DFT-PBEsol run on B3N2As in P3m1, fixed B3N2P cell finished: near-Fermi-level density of states (DOS, window half-width ≈ 0.2 eV) = 0.097 states/eV per atom
PBE0@PBE run on SnCdGe2N4 in Cm finished: calculated bandgap = 1.38 eV
revPBE+D3(BJ) run on GaAl3N4 in P3m1, +3% biaxial strain in the (0001) plane finished: orientationally averaged effective hole mass (harmonic average) = 0.634 m_e
DFT-PBEsol run on BaPd2PAs in P4/mmm, +3% (001) biaxial strain, out-of-plane dimension fixed finished: ⟨d_NN⟩ = 2.681 Å, minimum first-shell distance around As = 2.561 Å, maximum distance from As to its first-shell neighbors = 2.634 Å